Calculated properties

Experiment gives undoped SiC (3C) a band gap of 2.3 eV (indirect; same value listed for 0 K and room temperature). Calculations on a neutral vacant silicon site (site 1 of 3) in carborundum (P3m1) (periodic cell with 24 atoms) with GFN1-xTB (tight binding) yield a theoretical widest band gap in the vicinity of the Fermi level of 0.406 eV and a theoretical energy of the lowest unoccupied state relative to the highest occupied state of 0.406 eV.
With PBE, we obtain for mercury substituting for lithium (site 1 of 2) in Li₂BaMgAsPO₈ (P3) (x_Hg = 16.7%) a theoretical widest band gap in the vicinity of the Fermi level of 2.268 eV and a theoretical energy of the lowest unoccupied state relative to the highest occupied state of 0.134 eV.
With PBEsol, we obtain for thortveitite-type scandium pyrosilicate a theoretical widest band gap in the vicinity of the Fermi level of 4.425 eV and a theoretical energy of the lowest unoccupied state relative to the highest occupied state of 4.425 eV.
With r2SCAN+D4, we obtain for a neutral vacant phosphorus site in Ca₄PBiO (I4mm) (periodic cell with 35 atoms) a theoretical widest band gap in the vicinity of the Fermi level of 0.829 eV and a theoretical energy of the lowest unoccupied state relative to the highest occupied state of 0.000 eV.